DFT results

Crystal & Space group & Case & Theory & Calculated E_g^dir [eV] \\
\hline
trigonal NaLiSnF6 & P312 & lattice fixed to that of NaLiTiF6 & DD-r2SCANH & 11.87 \\